Simulation summary

1. MgSnF4 (C2/c): r2SCAN meta-GGA elastic modulus c11 138 GPa, elastic modulus c12 46.8 GPa, elastic modulus c13 69.0 GPa, elastic modulus c22 86.0 GPa, elastic modulus c23 55.1 GPa, elastic modulus c33 117 GPa
2. tetragonal BaCa2Ti2H14 (I4/mmm, No. 139): r2SCAN meta-GGA elastic modulus c11 98.0 GPa, elastic modulus c12 31.5 GPa, elastic modulus c13 37.2 GPa, elastic modulus c33 126 GPa, elastic modulus c44 45.8 GPa, elastic modulus c66 41.7 GPa
3. tetragonal V7Ru (I4/mmm, No. 139): r2SCAN meta-GGA elastic modulus c11 278 GPa, elastic modulus c12 210 GPa, elastic modulus c13 162 GPa, elastic modulus c33 324 GPa, elastic modulus c44 31.3 GPa, elastic modulus c66 104 GPa
4. monoclinic Ca2Ag3TaO6 (C2/m, No. 12): r2SCAN meta-GGA elastic modulus c11 158 GPa, elastic modulus c12 56.6 GPa, elastic modulus c13 66.1 GPa, elastic modulus c22 148 GPa, elastic modulus c23 56.2 GPa, elastic modulus c33 314 GPa
5. tetragonal CrNi9Ga2 (P4/mmm, No. 123): r2SCAN meta-GGA elastic modulus c11 282 GPa, elastic modulus c12 163 GPa, elastic modulus c13 165 GPa, elastic modulus c33 279 GPa, elastic modulus c44 133 GPa, elastic modulus c66 131 GPa
6. cubic Ni4PdAu (F-43m, No. 216): r2SCAN meta-GGA elastic modulus c11 274 GPa, elastic modulus c12 155 GPa, elastic modulus c44 87.3 GPa
7. Ni3Zn2B (C2/m): r2SCAN meta-GGA elastic modulus c11 277 GPa, elastic modulus c12 143 GPa, elastic modulus c13 127 GPa, elastic modulus c22 245 GPa, elastic modulus c23 145 GPa, elastic modulus c33 303 GPa
8. TbRh2B2C (I4/mmm): r2SCAN meta-GGA elastic modulus c11 293 GPa, elastic modulus c12 184 GPa, elastic modulus c13 168 GPa, elastic modulus c33 309 GPa, elastic modulus c44 28.5 GPa, elastic modulus c66 151 GPa